crystal & method & result \\
\hline
fluoroperovskite caesium calcium fluoride & r2SCAN & √⟨u²⟩ per Cartesian component for Cs at 298 K 0.120 Å; √⟨u²⟩ per Cartesian component for Ca at 298 K 0.084 Å; √⟨u²⟩ per Cartesian component for F at 298 K 0.134 Å \\
wurtzite magnesia & r2SCAN & √⟨u²⟩ per Cartesian component for Mg at 298 K 0.075 Å; √⟨u²⟩ per Cartesian component for O at 298 K 0.077 Å \\